Relaxed structures from a DFT study of these cases:
- an N vacancy with added OH near the interface of Si3N4 on the polar faces of GaN
- an N vacancy near the interface of Si3N4 on the polar faces of GaN

They can include metastable forms and reference structures, such as a clean host or a free molecule. Learned potentials proposed many of the starting structures, and made any amorphous part.

A periodic cell (Ga75H22N145OSi50), relaxed in HSE06:
293
Lattice="11.4786 0 0 -0.4415 11.4701 0 -0.2932 -0.2245 23.9293" pbc="T T T"
H 7.244 10.315 0.025
N 10.165 1.237 0.451
N 0.031 6.635 0.548
N 9.187 4.413 0.681
N 7 1.973 0.825
N 3.847 2.723 0.838
N 0.765 3.571 0.842
N 6.138 4.989 0.756
N 2.171 8.865 0.841
N 10.542 9.643 0.795
N 4.316 11.094 0.782
N 1.691 0.439 0.872
N 3.059 5.784 0.893
N 8.309 7.366 0.929
N 5.27 8.086 0.901
N 7.422 10.41 1.013
Ga 8.746 2.508 1.249
Ga 9.234 10.98 1.32
Ga 3.385 0.909 1.449
Ga 0.406 1.687 1.363
Ga 5.697 3.184 1.406
Ga 10.954 4.882 1.414
Ga 4.76 6.268 1.412
Ga 1.783 7.037 1.366
Ga 10.137 7.847 1.352
Ga 0.844 10.188 1.396
Ga 6.536 0.278 1.453
Ga 2.586 4.087 1.464
Ga 7.85 5.57 1.452
Ga 3.922 9.345 1.495
Ga 7.004 8.623 1.562
N 0.356 1.751 3.343
N 8.801 2.515 3.274
N 10.968 4.842 3.339
N 10.106 7.855 3.319
N 9.221 10.946 3.304
N 6.537 0.203 3.409
N 3.481 0.956 3.405
N 5.658 3.272 3.371
N 2.572 4.008 3.41
N 7.877 5.559 3.379
N 4.821 6.326 3.387
N 1.692 7.099 3.356
N 3.912 9.372 3.417
N 0.815 10.129 3.372
N 7.006 8.621 3.469
Ga 1.686 0.46 3.979
Ga 10.092 1.246 3.991
Ga 7.016 2.006 3.954
Ga 3.905 2.742 4.024
Ga 0.804 3.519 3.995
Ga 9.212 4.277 3.98
Ga 6.105 5.039 4.021
Ga 3.028 5.816 3.973
Ga -0.051 6.61 4.015
Ga 8.352 7.342 4.019
Ga 2.124 8.869 4.023
Ga 10.531 9.655 3.979
Ga 7.458 10.435 4.01
Ga 5.232 8.091 4.059
Ga 4.347 11.166 4.056
N 7.008 1.996 5.933
N 9.212 4.284 5.936
N 3.024 5.818 5.944
N 10.526 9.655 5.944
N 1.688 0.467 5.958
N 10.091 1.232 5.958
N 3.905 2.752 5.976
N 0.809 3.523 5.954
N 6.115 5.042 5.967
N -0.067 6.594 5.965
N 8.341 7.352 5.966
N 5.229 8.104 5.996
N 2.131 8.884 5.975
N 7.454 10.421 5.966
N 4.345 11.168 6.001
Ga 6.56 0.218 6.6
Ga 3.447 0.975 6.614
Ga 0.379 1.742 6.614
Ga 8.762 2.501 6.586
Ga 5.674 3.251 6.591
Ga 2.582 4.036 6.588
Ga 10.976 4.8 6.583
Ga 7.882 5.56 6.568
Ga 4.783 6.309 6.601
Ga 1.714 7.092 6.59
Ga 10.102 7.884 6.601
Ga 7.003 8.634 6.582
Ga 3.897 9.38 6.61
Ga 0.809 10.162 6.614
Ga 9.213 10.922 6.61
N 8.757 2.506 8.543
N 5.667 3.245 8.546
N 2.586 4.035 8.545
N 10.983 4.807 8.537
N 7.876 5.572 8.513
N 1.715 7.095 8.537
N 6.994 8.637 8.535
N 6.548 0.203 8.565
N 3.447 0.976 8.57
N 0.384 1.743 8.587
N 4.787 6.3 8.554
N 10.103 7.907 8.562
N 3.893 9.366 8.55
N 0.812 10.159 8.591
N 9.21 10.921 8.575
Ga 9.203 4.306 9.13
Ga -0.05 6.606 9.133
Ga 8.324 7.36 9.119
Ga 10.086 1.24 9.196
Ga 6.99 1.987 9.194
Ga 3.895 2.76 9.21
Ga 0.839 3.537 9.207
Ga 6.12 5.023 9.162
Ga 3.013 5.81 9.206
Ga 5.227 8.092 9.15
Ga 2.135 8.869 9.213
Ga 7.441 10.41 9.199
Ga 4.317 11.151 9.175
Ga 1.705 0.461 9.267
Ga 10.54 9.69 9.265
N 10.067 1.253 11.143
N 9.2 4.344 11.062
N 6.135 4.988 11.118
N -0.059 6.644 11.077
N 8.337 7.378 11.057
N 5.24 8.056 11.092
N 4.273 11.1 11.111
N 1.708 0.452 11.242
N 6.99 1.966 11.163
N 3.889 2.767 11.166
N 0.84 3.576 11.176
N 3 5.818 11.158
N 2.145 8.842 11.162
N 7.431 10.404 11.175
N 10.533 9.722 11.314
Ga 10.967 4.864 11.645
Ga 10.087 7.896 11.628
Ga 6.466 0.165 11.731
Ga 8.768 2.565 11.712
Ga 7.863 5.612 11.711
Ga 4.793 6.257 11.722
Ga 6.984 8.601 11.712
Ga 3.483 0.973 11.848
Ga 0.366 1.77 11.805
Ga 5.657 3.215 11.788
Ga 1.686 7.081 11.832
Ga 3.92 9.295 11.767
Ga 2.597 4.06 11.925
Ga 9.133 11.02 11.887
Ga 0.922 10.124 11.98
H 0.243 1.875 13.331
H 3.75 1.121 13.446
H -0.333 11.274 13.39
N 6.058 -0.013 13.555
N 8.91 2.961 13.567
N 10.799 5.211 13.585
N 8.115 5.787 13.626
N 4.999 6.085 13.619
O 9.979 7.731 13.643
N 6.973 8.259 13.6
N 2.916 4.254 13.809
N 1.373 7.209 13.756
N 4.044 8.696 13.764
N 5.533 3.113 13.855
N 1.559 9.862 13.92
N 8.974 0.013 13.958
H -0.023 4.537 14.04
H 6.499 3.338 14.11
Si 9.156 4.567 14.095
H 4.285 9.63 14.133
Si 8.343 7.387 14.187
Si 5.462 7.6 14.213
Si -0.172 6.783 14.3
Si 4.521 4.618 14.357
H 0.409 2.685 14.489
Si 2.353 8.444 14.542
H 9.243 10.981 14.529
Si 5.497 1.299 14.593
Si 0.465 10.907 14.618
Si 6.909 11.197 14.635
Si 8.776 1.731 14.742
N 0.506 3.447 15.165
N 7.186 1.382 15.282
Si 2.162 3.845 15.293
N 1.361 0.865 15.45
N 10.649 10.588 15.734
N 3.301 2.609 15.847
N 9.197 4.35 15.758
N 8.501 7.892 15.841
N 4.603 0.388 15.918
N 10.037 1.843 15.933
N 5.687 7.634 15.917
N 6.578 10.165 15.925
N -0.386 6.791 16.011
N 4.663 4.737 16.079
Si 10.589 3.458 16.196
N 2.773 8.12 16.214
Si -0.192 0.777 16.339
Si 2.875 1.01 16.316
H 9.054 5.143 16.369
N 1.953 5.237 16.398
Si 7.035 8.591 16.444
Si 9.851 7.642 16.915
Si 4.356 7.918 16.918
Si 5.265 10.844 16.935
Si 4.455 3.235 16.969
H 6.374 2.012 17.054
Si 3.451 5.35 17.205
Si 0.508 5.734 17.169
N 1.532 10.373 17.172
Si -0.117 10.229 17.302
N 11.055 4.215 17.629
N 4.325 9.53 17.6
N 5.647 2.299 17.713
Si 2.571 9.252 17.687
H 6.832 6.062 17.837
N 2.512 1.379 17.948
N 10.474 8.935 17.92
N -0.169 0.327 18.014
N 9.419 6.472 18.08
N 4.069 6.662 18.09
N 6.864 0.104 18.176
N 3.479 3.97 18.199
N 7.134 8.754 18.152
H 2.114 0.594 18.436
N 0.633 6.721 18.597
H 8.724 2.15 18.745
Si 7.954 6.008 18.79
Si 7.395 10.35 18.879
Si 2.643 2.727 18.957
Si 5.913 1.257 19.145
Si 10.068 3.886 19.076
N 9.648 2.209 19.16
N 8.365 4.437 19.328
Si 10.37 0.677 19.427
Si 10.588 6.52 19.374
N 2.169 8.802 19.401
N 9 10.651 19.5
Si 10.166 9.305 19.606
Si 6.517 8.118 19.715
Si 4.285 6.265 19.818
N 4.985 -0.071 19.96
N 1.281 3.027 19.995
Si 1.63 7.244 19.958
N 3.796 2.293 20.138
N 10.932 4.986 20.09
N 5.435 4.897 20.169
N 7.518 6.858 20.247
N 6.4 2.48 20.344
N 2.58 5.835 20.29
N 9.914 7.788 20.301
N 4.914 7.909 20.267
N 6.65 9.745 20.313
Si 7.111 4.051 20.421
N 2.155 0.307 20.537
Si 1.128 4.654 20.629
N 0.003 9.882 20.596
Si 1.744 10.046 20.594
Si 4.898 3.357 20.746
Si 3.785 0.732 20.811
Si 4.797 9.732 20.805
Si 1.138 1.588 21.071
H -0.362 10.688 21.115
N 11 0.92 21.155
Si 8.714 7.382 21.458
H 0.167 8.214 21.497
N 0.703 7.349 21.56
N 3.166 9.882 21.692
Si 7.281 10.087 21.91
N 8.381 0.277 22.15
N 7.372 4.299 22.164
N 0.776 4.827 22.337
N 8.216 8.739 22.326
N 4.531 3.631 22.41
N 9.552 6.031 22.362
N 5.554 10.146 22.403
H 7.573 0.82 22.468
N 4.097 0.94 22.485
Si 9.817 1.254 22.503
N 10.128 3.03 22.53
N 1.684 2.297 22.553
H 5.5 6.117 22.557
Si -0.165 6.233 22.648
Si 8.976 4.398 22.83
Si 5.796 4.719 22.93
Si 3.439 2.406 23.043
Si 0.385 3.348 23.048
Si 4.076 10.828 22.958
H 1.935 8.644 23.75
H 10.177 9.401 23.705
H 7.97 7.304 23.849
H 5.017 7.919 23.813

A periodic cell (Ga75H22N145OSi50), relaxed in HSE06:
293
Lattice="11.4786 0 0 -0.4415 11.4701 0 -0.2932 -0.2245 23.9293" pbc="T T T"
H 7.215 10.316 0.019
N 10.161 1.231 0.443
N 0.029 6.626 0.54
N 9.183 4.401 0.683
N 1.687 0.432 0.85
N 6.991 1.964 0.813
N 3.839 2.712 0.844
N 0.764 3.562 0.836
N 6.129 4.978 0.767
N 2.167 8.856 0.827
N 10.536 9.634 0.78
N 4.303 11.089 0.782
N 3.058 5.77 0.874
N 8.299 7.353 0.922
N 5.257 8.075 0.892
N 7.41 10.405 1.004
Ga 8.735 2.497 1.258
Ga 10.13 7.838 1.342
Ga 9.226 10.969 1.31
Ga 0.405 1.677 1.361
Ga 5.69 3.17 1.418
Ga 10.95 4.867 1.413
Ga 4.75 6.259 1.422
Ga 1.786 7.027 1.358
Ga 0.841 10.181 1.384
Ga 6.526 0.273 1.459
Ga 3.373 0.9 1.46
Ga 2.583 4.082 1.472
Ga 7.843 5.556 1.455
Ga 6.991 8.615 1.547
Ga 3.915 9.337 1.496
N 0.354 1.737 3.333
N 8.793 2.5 3.271
N 10.964 4.818 3.328
N 1.699 7.087 3.336
N 10.102 7.836 3.298
N 9.214 10.936 3.285
N 6.527 0.195 3.407
N 3.474 0.944 3.409
N 5.65 3.255 3.377
N 2.569 3.997 3.413
N 7.869 5.536 3.37
N 4.814 6.314 3.389
N 6.992 8.612 3.447
N 3.909 9.364 3.412
N 0.815 10.119 3.353
Ga 1.679 0.446 3.985
Ga 10.09 1.233 3.987
Ga 7.01 1.992 3.968
Ga 3.898 2.729 4.037
Ga 0.802 3.501 4.001
Ga 9.209 4.262 3.982
Ga 6.098 5.025 4.025
Ga 3.023 5.803 3.985
Ga -0.044 6.587 3.986
Ga 8.334 7.327 3.988
Ga 2.121 8.857 4.015
Ga 10.527 9.643 3.954
Ga 7.45 10.422 4
Ga 5.225 8.082 4.062
Ga 4.341 11.154 4.067
N 10.094 1.219 5.946
N 7.007 1.98 5.94
N 9.213 4.267 5.934
N -0.045 6.553 5.916
N 8.308 7.327 5.913
N 10.522 9.632 5.901
N 7.446 10.407 5.946
N 1.685 0.452 5.954
N 3.899 2.735 5.988
N 0.81 3.498 5.956
N 6.107 5.024 5.966
N 3.023 5.801 5.95
N 5.22 8.095 5.998
N 2.13 8.868 5.959
N 4.341 11.155 6.012
Ga 10.09 7.832 6.497
Ga 6.562 0.199 6.61
Ga 3.439 0.957 6.631
Ga 0.378 1.72 6.627
Ga 8.766 2.482 6.591
Ga 5.671 3.237 6.599
Ga 2.575 4.022 6.603
Ga 10.982 4.781 6.583
Ga 7.879 5.546 6.559
Ga 4.782 6.298 6.605
Ga 1.71 7.084 6.587
Ga 7.003 8.623 6.574
Ga 3.885 9.367 6.625
Ga 0.799 10.14 6.6
Ga 9.213 10.9 6.586
N 10.079 7.782 8.38
N 8.767 2.483 8.548
N 10.998 4.773 8.538
N 7.869 5.548 8.5
N 1.717 7.098 8.536
N 6.998 8.633 8.525
N 9.217 10.897 8.526
N 6.557 0.187 8.577
N 3.438 0.962 8.592
N 0.39 1.719 8.607
N 5.665 3.233 8.553
N 2.579 4.027 8.565
N 4.787 6.294 8.556
N 3.881 9.357 8.571
N 0.8 10.14 8.552
Ga 9.209 4.293 9.119
Ga -0.062 6.596 9.1
Ga 8.339 7.344 9.088
Ga 5.238 8.091 9.146
Ga 10.091 1.189 9.197
Ga 6.997 1.977 9.191
Ga 3.892 2.752 9.216
Ga 0.835 3.51 9.239
Ga 6.125 5.018 9.16
Ga 3.009 5.814 9.205
Ga 2.102 8.88 9.235
Ga 10.505 9.553 9.211
Ga 7.478 10.4 9.207
Ga 4.324 11.143 9.183
Ga 1.69 0.413 9.282
N -0.072 6.708 11.047
N 8.394 7.427 11.032
N 10.074 1.242 11.149
N 9.21 4.358 11.052
N 6.163 5.016 11.115
N 5.264 8.071 11.091
N 4.296 11.111 11.128
N 7 1.981 11.165
N 3.902 2.791 11.177
N 0.826 3.57 11.238
N 3.004 5.845 11.161
N 2.121 8.894 11.219
N 7.477 10.426 11.201
N 1.725 0.445 11.28
Ga 10.188 8.278 11.275
Ga 10.959 4.936 11.627
Ga 6.492 0.175 11.732
Ga 8.785 2.582 11.693
Ga 7.913 5.67 11.694
Ga 4.809 6.273 11.711
Ga 7.033 8.606 11.704
Ga 3.937 9.297 11.749
Ga 3.509 0.995 11.848
Ga 0.36 1.745 11.847
Ga 5.68 3.248 11.773
Ga 1.656 7.102 11.812
Ga 2.603 4.087 11.924
Ga 9.114 11.089 12.042
Ga 1.001 10.19 12.184
N 10.559 9.862 12.475
H 0.224 1.569 13.394
H 3.796 1.157 13.453
H 10.487 9.646 13.465
N 6.105 0.042 13.571
N 8.945 2.953 13.557
N 10.812 5.198 13.585
N 8.105 5.766 13.628
N 5.029 6.103 13.612
N 7.016 8.263 13.603
N 2.943 4.302 13.813
N 1.368 7.194 13.757
O 9.977 7.662 13.774
N 4.083 8.669 13.759
N 5.566 3.154 13.871
N 8.987 0.065 14.025
H -0.002 4.517 13.984
H 6.534 3.398 14.102
Si 9.17 4.563 14.076
H 4.282 9.608 14.135
N 1.694 9.863 14.062
Si 8.377 7.366 14.189
Si 5.512 7.607 14.202
Si -0.193 6.777 14.309
Si 4.551 4.657 14.366
H 0.459 2.662 14.474
Si 2.419 8.347 14.523
Si 5.556 1.364 14.584
H 9.288 11.046 14.562
Si 6.927 11.24 14.674
Si 8.804 1.764 14.764
N 0.56 3.406 15.169
N 7.213 1.43 15.326
Si 2.182 3.917 15.283
Si 0.95 10.614 15.323
N 1.52 0.823 15.545
N 9.22 4.326 15.744
N 10.706 10.631 15.698
N 4.645 0.466 15.925
N 10.099 1.845 15.936
N 3.378 2.748 15.854
N 5.708 7.654 15.916
N 8.478 7.869 15.868
N 6.581 10.191 15.945
N -0.385 6.774 16.041
N 4.702 4.84 16.1
Si 10.627 3.463 16.188
N 2.82 8.029 16.204
Si -0.104 0.802 16.3
Si 3.025 1.193 16.306
H 9.038 5.1 16.366
N 1.95 5.257 16.42
Si 7.041 8.605 16.451
Si 9.81 7.58 16.922
Si 4.396 7.926 16.923
Si 5.263 10.875 16.941
Si 4.537 3.349 16.997
N 1.31 10.039 16.954
H 6.401 2.047 17.07
Si 3.448 5.401 17.218
Si 0.499 5.742 17.186
Si -0.349 10.197 17.33
N 4.257 9.573 17.547
N 11.07 4.213 17.631
Si 2.529 9.154 17.636
N 5.683 2.355 17.732
N 2.588 1.37 17.945
H 6.817 6.05 17.85
N -0.149 0.314 18.018
N 10.309 8.911 17.953
N 9.403 6.429 18.106
N 4.078 6.697 18.12
N 6.845 0.125 18.189
N 3.501 4.01 18.214
N 7.091 8.773 18.163
H 2.046 0.626 18.356
N 0.607 6.746 18.608
H 8.736 2.143 18.701
Si 7.931 5.99 18.811
Si 7.368 10.366 18.891
Si 2.68 2.738 18.956
N 9.651 2.208 19.136
Si 10.063 3.888 19.069
Si 5.9 1.282 19.165
Si 10.365 0.684 19.437
N 8.358 4.426 19.351
Si 10.571 6.511 19.394
N 2.121 8.836 19.359
N 8.979 10.671 19.51
Si 6.506 8.127 19.729
Si 10.108 9.296 19.655
Si 4.284 6.274 19.84
N 4.979 -0.069 19.96
N 1.307 3.031 19.979
Si 1.608 7.26 19.961
N 3.826 2.29 20.128
N 10.935 4.976 20.09
N 5.432 4.901 20.188
N 2.571 5.857 20.285
N 7.5 6.859 20.257
N 9.898 7.772 20.331
N 4.901 7.925 20.283
N 6.641 9.755 20.325
N 6.402 2.479 20.375
Si 7.113 4.045 20.45
N 2.143 0.317 20.512
Si 1.131 4.655 20.627
N -0.021 9.888 20.596
Si 1.725 10.061 20.591
Si 3.776 0.73 20.809
Si 4.901 3.362 20.771
Si 4.786 9.741 20.812
N 10.996 0.932 21.147
Si 1.136 1.599 21.062
H -0.377 10.704 21.108
Si 8.692 7.369 21.48
H 0.153 8.218 21.511
N 0.697 7.358 21.561
N 3.145 9.887 21.68
Si 7.266 10.093 21.923
N 8.373 0.279 22.154
N 7.364 4.301 22.182
N 0.775 4.827 22.33
N 8.201 8.741 22.325
N 4.517 3.63 22.423
N 9.544 6.022 22.365
N 5.534 10.151 22.407
H 7.571 0.821 22.492
N 4.077 0.938 22.481
Si 9.809 1.256 22.515
N 1.68 2.301 22.542
N 10.124 3.03 22.525
H 5.49 6.113 22.57
Si -0.169 6.229 22.653
Si 8.971 4.39 22.843
Si 5.785 4.717 22.95
Si 0.381 3.348 23.047
Si 4.056 10.829 22.966
Si 3.429 2.403 23.055
H 1.936 8.635 23.737
H 10.172 9.394 23.691
H 7.953 7.281 23.843
H 4.995 7.898 23.804
